| crystal | symmetry | case | functional | result |
|---|---|---|---|---|
| MgTi3Fe4 | R-3m | - | AM05 | electronic density of states near the Fermi level (within about 0.2 eV) 0.951 states/eV per atom; spin polarisation of the electronic states near the Fermi level -68.34 %; largest on-site spin moment 0.885 μ_B |
| MgScAl6 | P4/mmm, no. 123 | -0.5% biaxial strain parallel to (001) | WC | electronic density of states near the Fermi level (within about 0.2 eV) 0.396 states/eV per atom |